compound; case; functional; remark; result
(100) face of bare copper; ordered monolayer of the phosphonic acid C8H19O3P (R-PO(OH)2 → RPO3* + H2, R = octyl), 4.51 × 10¹⁴ molecules/cm², 2 per cell; rev-vdW-DF2; not checked against measurements; "ΔE_rxn per molecule (vs uncoated surface + gas, negative if favourable) -1.57 eV; ΔE_rxn per unit area (vs uncoated surface + gas, negative if exothermic) -7.1 eV/nm²; work function of the bare surface 4.81 eV"
pristine anatase TiO2(101); ordered monolayer of the alcohol C12H26O (R-OH → RO* + H*, R = dodecyl, H* on a surface anion), 3.45 × 10¹⁴ molecules/cm², 2 per cell; rev-vdW-DF2; "not checked against measurements; protons moved, so the layer isn't quite the equation's product"; "ΔE_rxn per molecule (vs uncoated surface + gas, negative if favourable) -1.87 eV; ΔE_rxn per unit area (vs uncoated surface + gas, negative if exothermic) -6.5 eV/nm²"
bare m-HfO2(-111) surface; ordered monolayer of the carboxylic acid C11H5F17O2 (R-COOH → RCOO* + H*, R = 1H,1H,2H,2H-perfluorodecyl, H* on a surface anion), 3.44 × 10¹⁴ molecules/cm², 3 per cell; r²SCAN+rVV10 on rev-vdW-DF2 geometries; not checked against measurements; ΔE_rxn per molecule (vs uncoated surface + gas, negative if favourable) -3.39 eV